MACE-MPA-0 (machine-learned potential) predicts that SrMg2Sb2O8 (R-3) has a GH of 23.93 GPa, a modulus of elasticity (Hill average) of 59.96 GPa, a C11 of 143.7 GPa, a C12 of 65.49 GPa, a C13 of 19.25 GPa and a C33 of 23.49 GPa.
PET-OMat-S (machine-learned potential) gives ordered TaGa0.75Al0.25 (No. 25) a GH of 61.56 GPa, a modulus of elasticity (Hill average) of 163.4 GPa, a Poisson's ratio (Hill) of 0.327, a longitudinal acoustic velocity (polycrystalline average) of 4.469 km/s, a polycrystalline shear wave velocity of 2.264 km/s and a θD from elastic constants of 296.2 K.
DFT-PBEsol gives NaCs2AsF6 (No. 225) a GH of 20.18 GPa, a modulus of elasticity (Hill average) of 51.51 GPa, a C11 of 62.72 GPa, a C12 of 26.23 GPa and a C44 of 21.58 GPa.
MACE-MPA-0 (machine-learned potential) predicts that scandium phosphide (No. 225) (using the GaP cell parameters) has a GH of 98.69 GPa, a modulus of elasticity (Hill average) of 243.6 GPa, a C11 of 419.1 GPa, a C12 of 19.68 GPa, a C44 of 58.97 GPa and a Poisson's ratio (Hill) of 0.234.